rVV10 run on trigonal HfS3Se5Sn3 in P3m1, #156, As dopant on a S site (As_S) (site 3 of 3), 1 out of 9 finished: theoretical gap between filled and empty levels = 0.000 eV
DFT (PBEsol) run on Hf4MnRh3 in P4/mmm, Co substituting for Rh (next to 8 Hf and 6 Rh), 1 in 12 finished: lattice constant a = 3.205 Å, lattice constant c = 12.70 Å, mean distance from the doped site to its 14 nearest neighbours = 2.944 Å, change in volume per atom = -0.606 %
DFT (PBEsol) run on Ta2WB2, (100) film, about 12 Å thick (on the ordered crystal's own axes), with Nb for the outermost Ta finished: density of states within about 0.2 eV of the Fermi level = 0.515 states/eV per atom
PBEsol+DMFT run on tetragonal NiRuY2 in P4/mmm, #123 finished: largest lasting moment of a d shell in the paramagnet = 0.054 μB, largest instantaneous moment of a d shell = 1.441 μB, mass enhancement of the quasiparticles = 1.206